Simulation summary

Crystal	Space group	Case	Functional	Cell volume per atom [Å^3/atom]
InGaAl2N4	P3m1	1 + 1 superlattice	PBEsol	11.9